First-principles data

| Crystal | Space group | Case | Method | Average strain perpendicular to the loading direction [%] |
|---|---|---|---|---|
| Ta2W3 | R-3m | -1.5% uniaxial strain along [0001] | r2SCAN | 0.554 |
| corundum-type In2S3 | - | -0.5% uniaxial deformation along [11-20] | HSE06 | 0.182 |
| MgZnMo2N4 | P-3m1 | -2.4% uniaxial strain along [0001] | r2SCAN | 0.333 |
| ordered ZnS0.5Se0.25Te0.25 | P3m1 | -1% uniaxial deformation along [0001] | r2SCAN | 0.231 |
| InGa2Al3As6 | P3m1 | -1.6% uniaxial strain along [11-20] | HSE06 | 0.475 |
| calcite-type MnCO3 | - | -2% uniaxial deformation along [0001] | r2SCAN | 0.505 |
| ordered Ba0.5Sr0.5TlI3 | R3 | +4.5% uniaxial deformation along [0001] | r2SCAN | -1.731 |
| NbW2MoS8 | P3m1 | -1.2% uniaxial deformation along [1-100] | r²SCAN+rVV10 | 0.249 |